perturbation theory (r2SCAN) gives ScSiTe<sub>3</sub> (R-3) (temperature: 600, bands: hse06, carriers: electrons, doping: 19) an electronic relative permittivity ε<sub>el</sub> provided to AMSET of 9.4.